{"formula": "gas-phase dissociative electron attachment e⁻ + GaMe2(OtBu) → GaMe2 + OtBu⁻", "xc": "ωB97M-V//ωB97X-D3(BJ)", "remark": "not checked against measurements", "thermodynamic threshold energy at 0 K [eV]": 2.33}
{"formula": "the gas-phase dissociative electron attachment e⁻ + AsH → As⁻ + H", "xc": "ωB97M-V//ωB97X-D3(BJ)", "remark": "not checked against measurements", "thermodynamic threshold energy at 0 K [eV]": 1.98}
{"formula": "electron-induced loss of a singly charged fluorine cation from gas-phase SiFBr2 leaving neutral SiBr2 and 2 free electrons", "xc": "ωB97M-V//ωB97X-D3(BJ)", "remark": "not checked against measurements", "thermodynamic threshold energy at 0 K [eV]": 21.93}
{"formula": "gas-phase dissociative electron attachment e⁻ + nPrOH → CH2CH2OH + CH3⁻", "case": "parent molecule: 1-propanol", "xc": "ωB97M-V//ωB97X-D3(BJ)", "remark": "not checked against measurements", "thermodynamic threshold energy at 0 K [eV]": 3.76}